Calculated properties

BaZn3V2O8(OH)2 (space group R-3m, No. 166), Ba vacancy (Vac_Ba), at the chemical potential limit most favorable to the defect / r2SCAN with HSE06 band edges (remark: By its imaginary polar vibration the perfect crystal would distort at 0 K, and these numbers are for the undistorted form) / energy of formation for net charge +2 with the electron chemical potential at the VBM 2.13 eV / energy of formation for net charge +1 with the electron chemical potential at the VBM 2.42 eV / energy of formation for net charge -2 with the electron chemical potential at the VBM 5.43 eV
Rb2Se5 (space group P212121, No. 19), (101) facet, terminated by Se over Se, Se and RbSe / r2SCAN+rVV10 / perpendicular relaxation of the outermost selenium atoms away from the slab's central plane -0.51 angstrom
NbP (space group I41md, No. 109), (001) facet, terminated by P over Nb and, on the other side, terminated by Nb over P / DFT-r2SCAN / mean surface energy γ 2.40 J m-2 / average tensile surface stress (τ11 + τ22)/2 1.6 N/m
post-perovskite CaSnO3, (001) facet, terminated by O over Sn, from the bulk band edges / DFT-r2SCAN / electron affinity χ 4.39 eV
Ca2RuO4 (space group Pbca, No. 61), (100) facet, terminated by O over O and Ca2Ru, from the bulk band edges / DFT-r2SCAN / electron affinity χ 3.58 eV
La3SnO3 (space group C2/m), (100) surface, ending in O over Sn / DFT-r2SCAN / E_vac − EF 3.12 eV
Ga7AlP8 (space group F-43m, No. 216), P vacancy (V_P), atomic position 16e: 0.88, 0.88, 0.88 / r2SCAN with HSE06 band edges (remark: further charges may be stable) / emission FWHM at 300 K for hole capture in charge state 0 0.34 eV
Rb2RuO4 (space group Pnma, No. 62), (010) facet, terminated by O over Rb2RuO2, from the bulk band edges / DFT-HSE06 / electron affinity χ 2.87 eV